{"compound": "C", "space_group": "Fd-3m", "system": "Al on C's site next to interstitial C, charge -2, Cs symmetry, local vibrational mode: the 2nd highest of 5 found about its light atoms", "method": "r2SCAN", "remark": "the defect has a further local mode, which wasn't calculated", "harmonic isotope shift ν(¹³C) − ν(¹²C) for substitution of the defect C atom [cm-1]": -32.6}
{"compound": "gallium nitride", "system": "B replacing Ga complexed with Ca replacing Ga, charge 0, Cs symmetry, local vibrational mode: the 2nd highest of 9", "method": "r2SCAN", "Δω_harm (¹¹B→¹⁰B at defect B) [cm-1]": 30.0}
{"compound": "beta-silicon carbide", "system": "B replacing Si complexed with a C-on-Si antisite, 3C polytype, charge +1, Cs symmetry, local vibrational mode: the highest of 6, mainly a stretch of C-C", "method": "r2SCAN", "remark": "the structure may be metastable in r2SCAN", "harmonic isotope shift ν(¹³C) − ν(¹²C) for substitution of the defect C atom [cm-1]": -21.2, "change in harmonic wavenumber when one carbon-12 atom 1.50 Å from the defect's carbon is replaced by carbon-13 [cm-1]": -15.9}
{"compound": "hafnia", "space_group": "Pca21, no. 29", "system": "Si replacing Hf complexed with an O self-interstitial, charge +2, at a 3-fold site of O, C1 symmetry, local vibrational mode: the 2nd highest of 4", "method": "r2SCAN", "remark": "its lab check passed, but had no case like this", "Δω_harm (²⁸Si→³⁰Si at defect Si) [cm-1]": -9.7, "¹⁶O → ¹⁸O isotope shift of the harmonic frequency for an O atom 1.66 Å from the defect Si atom [cm-1]": -9.9}